{"compound": "GaY2N3", "space_group": "I4/mmm", "method": "WC", "V/N [Å³ per atom]": 13}